First-principles data

| Formula | Space group | System | Functional | Remark | Result |
|---|---|---|---|---|---|
| Pd3Se4 | C2/m | - | SG4 | - | N(E) within ~0.2 eV of EF 0.472 states/eV per atom |
| Ag5Pt4Ni | Pmmm | using the Co5Pt4Ni cell parameters | PBEsol | - | average nearest-neighbor distance ⟨dNN⟩ 2.541 Å; ⟨dNN⟩ (Ag site, 12-fold coordination) 2.602 Å |
| C2N4O4Te3 | C2/c | under 6 GPa pressure | r²SCAN+D3(BJ) | - | average volume per atom 14.0 Å3/atom |
| TeSeO4 | C2 | - | B1WC | doubtful: it includes the strain energy of another functional's geometry | total-energy difference E − E(ordered Pmmn) -5.063 meV/atom |
| Lu3Sc3Al2N | Fmm2 | - | PET-MAD-S 1.6 (machine-learned potential) | - | heat of formation -0.72 eV/atom |
| Ag2InF5 | Cmcm | +1% biaxial strain parallel to (010), zero out-of-plane strain | evGW0@r²SCAN | - | calculated Eg (direct) 4.491 eV |
| CdGa2HfO6 | P-6m2 | - | SevenNet-0 (machine-learned potential) | - | lowest zone-center optical phonon frequency (negative if imaginary) -208.5 cm⁻¹ |
| In2GeO | I-42d | - | MVS | - | calculated energy gap 0.00 eV |
| C5H5Br2N | Pca21 | - | r²SCAN+D3(BJ) | - | maximum first-shell bond length around nitrogen 1.058 Å |
| Mg2LaRh | Cmcm | - | PBEsol | - | heat of formation -0.43 eV/atom |
| D023 Pd3In | - | (001) in-plane biaxial strain of -1% | r²SCAN | - | calculated energy gap 0.00 eV |
| Pd2B | Pnnm | - | SCAN | - | N(E) within ~0.2 eV of EF 0.260 states/eV per atom |